First-principles data

CsBa2Co2F11 (I-4m2) / HSE06 / theoretical band-gap energy 4.1 eV
tetragonal Ti4CBi2 (I4/mmm) / r2SCAN / resistivity × MFP, worst axis 66.5 ×10⁻¹⁶ Ω m²
tetragonal TaRhPt2 (P4/mmm) / r2SCAN / mean atoms-in-molecules (AIM) basin volume for Ta 12.0 Å3 / mean atoms-in-molecules (AIM) basin volume for Rh 14.8 Å3 / mean atoms-in-molecules (AIM) basin volume for Pt 17.0 Å3
tetragonal MgAg8 (I4/mmm) / r2SCAN / ε2^inter(0.5 eV) 44 / ε2^inter(0.75 eV) 11 / ε2^inter(1 eV) 5.2 / ε2^inter(1.25 eV) 2.9 / ε2^inter(1.5 eV) 1.8 / ε2^inter(2 eV) 0.87